1. amorphous InZnO_x (In/Zn = 2/1), metal with a share of the trapped electrons at interstitial H (charge -1; with two electrons trapped on metals): HSE06 ΔSCF on r2SCAN geometries (remark: not checked against measurements; a learned potential made the glass; without the cell's charged background, about 0.2 eV higher per unit of positive charge; most sites may ionize in a larger cell; some sites aren't minima in HSE06; most sites include a lasting rearrangement of the glass; most sites are probably less stable than at charge +1) avg. ΔBE(In 3d) (13 In sites, vs. mean In BE of the defect-free film) -0.41 eV, lowest In 3d binding energy shift among 13 In sites with respect to the In average in the defect-free film -0.86 eV, In 3d core-level shift (CLS) from the mean In 3d BE of the defect-free film, maximum across the 13 sites that are In -0.04 eV, site-averaged In 3d CLS in 3-fold oxygen coordination (3 sites, site BE minus mean In BE in the defect-free film) -0.10 eV, site-averaged In 3d CLS in 4-fold oxygen coordination (6 sites, site BE minus mean In BE in the defect-free film) -0.47 eV, site-averaged In 3d CLS in 5-fold oxygen coordination (4 sites, site BE minus mean In BE in the defect-free film) -0.54 eV